Calculated properties

Calculations on interstitial W in wurtzite GaN (P63mc) (charge +3, spin 1/2, about Cs symmetry, nucleus: Ga with 4 N at 1.90 to 1.97 Å, 2.95 Å from the atom with the most spin, mean of 2 alike) with hybrid DFT (HSE06) (remark: the isotropic part lacks core polarization) yield a Fermi contact term for ⁶⁹Ga of 110 MHz and an axial hyperfine coupling constant b of ⁶⁹Ga (with A∥ = a + 2b) of 4.19 MHz.